First-principles data

Task: estimate the r2SCAN meta-GGA result for monoclinic MnReO5 (C2/c).
Answer: formation energy per atom -1.76 eV atom⁻¹

Q: What does r2SCAN meta-GGA give for cubic ZrTaTc2 (Fm-3m)?
A: The formation energy per atom is -0.49 eV atom⁻¹.

Task: estimate the r2SCAN meta-GGA result for hexagonal diboron trioxide (P63/mcm).
Answer: formation energy per atom -2.49 eV atom⁻¹
Experimentally, B2O3 (phase not stated) has a formation enthalpy of -1263.6 kJ/mol (298 K).

Q: What does r2SCAN+rVV10 give for Nb3Mo3TlIn2B6 (Immm)?
A: The formation energy per atom is -0.53 eV atom⁻¹.

Task: estimate the r2SCAN+rVV10 result for tetragonal MgBe4O5 (I-4).
Answer: formation energy per atom -2.92 eV atom⁻¹

Task: estimate the r2SCAN meta-GGA result for tetragonal TiPdPtAl7 (I4mm).
Answer: formation energy per atom -0.66 eV atom⁻¹

Task: estimate the r2SCAN meta-GGA result for ZrPdP2 (P4/nmm).
Answer: formation energy per atom -0.89 eV atom⁻¹

Task: estimate the r2SCAN+U result for trigonal ordered Cs1.5K0.5WO4 (P-3m1).
Answer: formation energy per atom -2.33 eV atom⁻¹

Task: estimate the r2SCAN+rVV10 result for tetragonal Cu9Mg2GaSn4Te16 (P-4).
Answer: formation energy per atom -0.27 eV atom⁻¹

Task: estimate the r2SCAN+rVV10 result for tetragonal Sr3La4O3 (I4/mmm).
Answer: formation energy per atom -1.75 eV atom⁻¹

Task: estimate the r2SCAN+rVV10 result for monoclinic Bi4As8O17 (Pc).
Answer: formation energy per atom -1.29 eV atom⁻¹

Q: What does r2SCAN+rVV10 give for orthorhombic ScTe2 (Immm)?
A: The formation energy per atom is -1.15 eV atom⁻¹.

Q: What does r2SCAN meta-GGA give for rhombohedral Mg2Pt3O8 (R-3m)?
A: The formation energy per atom is -1.22 eV atom⁻¹.

Q: What does r2SCAN meta-GGA give for NiCu4Ge (P-3m1)?
A: The formation energy per atom is -0.03 eV atom⁻¹.

Q: What does r2SCAN+rVV10 give for orthorhombic CuGaTeS (I212121)?
A: The formation energy per atom is -0.45 eV atom⁻¹.

Q: What does r2SCAN meta-GGA give for cubic Na3La(O2)3 (P213)?
A: The formation energy per atom is -1.62 eV atom⁻¹.